DFT results

ZrNi2P2 (space group I4/mmm) / r²SCAN / unscreened Drude plasma energy 3.97 eV / energy of the lowest plasmon mode 21.02 eV / solar-weighted absorptance of an optically thick sample 43 % / daylight transmittance of a 10 nm film 25 % / spectral width of the hyperbolic regime 0.00 eV / mean imaginary part of the interband dielectric function from 800 to 2500 nm 40
triclinic Rb2Ni(H2P2O7)2·2H2O (space group P-1, triclinic) / r2SCAN+U / stiffness coefficient c44 11.9 GPa / stiffness coefficient c55 7.3 GPa / stiffness coefficient c66 9.1 GPa / stiffness coefficient c14 -0.1 GPa / stiffness coefficient c15 2.6 GPa / stiffness coefficient c16 7.3 GPa
NdOF (space group Pnma) / r²SCAN / mean Bader charge on neodymium atoms 2.24 e / mean Bader charge on oxygen atoms -1.38 e / mean Bader charge on fluorine atoms -0.86 e
half-Heusler HoNiBi / r²SCAN / average QTAIM atomic volume of Ho 16.9 Å^3 / average QTAIM atomic volume of Ni 17.4 Å^3 / average QTAIM atomic volume of Bi 31.5 Å^3